First-principles data

| Formula | Symmetry | Theory | Result |
|---|---|---|---|
| Pb2InI5 | I4/mcm | rev-vdW-DF2 | ρ 6.53 g/cm^3; ΔE vs. competing phases 12 meV per atom |
| PrMnSi | #129 | DFT-r2SCAN | ρ 5.78 g/cm^3; ΔE vs. competing phases -55 meV per atom; N(E_F) 0.54 per eV per atom |